When BF2(a) → BF(a) + F(a) on the Mo(110) facet is calculated with rev-vdW-DF2 (remark: this method missed its lab check), the activation barrier from the adsorbed reactant is 0.28 eV.

We ran rev-vdW-DF2 on the reaction RhCp(CO)2* → Rh(cyclo[CCHCHCHCH])(CO)2* + H* on Rh(211) (remark: this method missed its lab check; a bond is so stretched that an adsorbate may be little more than its pieces; the barrier may be too low, as DFT didn't follow the whole path; it probably has a faster way to split) and found that its activation barrier from the adsorbed reactant is 0.51 eV.

When the reaction CH2CHCCH* → CHCHCCH* + H* on Ru(10-15) is calculated with rev-vdW-DF2 (remark: this method missed its lab check), the activation barrier from the adsorbed reactant is 0.49 eV and the energy of the transition state relative to the gas-phase reactant is -3.69 eV.

When CCHCH2CCCHCHC(a) → CCHCHCCCH2CC(a) + H(a) on the Ir(211) facet is calculated with optB88-vdW//rev-vdW-DF2 (remark: the same calculation in rev-vdW-DF2 missed its lab check), the activation barrier from the adsorbed reactant is 0.84 eV.

When the reaction Mo(NH2)(CO)* → Mo(NH)(CO)* + H* on Mo/N-terminated β-Mo2N(001) is calculated with RPBE//rev-vdW-DF2, the activation barrier from the adsorbed reactant is 1.60 eV.

When the reaction Mo(CO)4* → Mo(CO)3* + CO* on Si-terminated tetragonal MoSi2(112) is calculated with optB88-vdW//rev-vdW-DF2 (remark: the same calculation in rev-vdW-DF2 missed its lab check), the activation barrier from the adsorbed reactant is 0.94 eV.

When the reaction Al(iPr-amd)Cl* → Al(iPr-amd)* + Cl* on Al-terminated θ-CuAl2(001) (iPr-amd: N,N'-diisopropylacetamidinate) is calculated with rev-vdW-DF2 (remark: this method missed its lab check), the activation barrier from the adsorbed reactant is 0.50 eV.

We ran r2SCAN+rVV10//rev-vdW-DF2 on SiHN(CH3)2(a) → SiN(CH3)2(a) + H(a) on the W(110) facet (remark: the same calculation in rev-vdW-DF2 missed its lab check; the top lies below the separated reactants or products) and found that its activation barrier from the adsorbed reactant is -0.02 eV.